NbMo3 (Fm-3m) by r2SCAN => net moment 0.00 μB/atom
ordered Hg0.2Zn0.8S (No. 82) by r²SCAN+rVV10 => net moment 0.00 μB/atom